DFT results

crystal; symmetry; case; functional; result
SrAlO3; Pm-3m; under +1.5% shear between [110] and [001]; CHGNet 0.3.0 (machine-learned potential); "strain energy E_s 0.422 meV per atom; tangential stress 0.784 GPa"
zinc-blende aluminium arsenide; -; (111) biaxial strain, ε = -1%; r2SCAN; "strain energy E_s 2.512 meV per atom; avg. in-plane stress (+ = tension) -1.784 GPa"
CsNaMoCl6; P312; under biaxial strain of +2.4% in the (0001) plane, other dimensions fixed; MACE-MPA-0 (machine-learned potential); "strain energy E_s 3.064 meV per atom; avg. in-plane stress (+ = tension) 0.543 GPa"
zinc-blende boron monophosphide; F-43m; +2% strain along the [110] axis, no transverse cell relaxation; PBEsol; "strain energy E_s 5.456 meV per atom; axial stress under uniaxial loading (tensile positive) 7.572 GPa"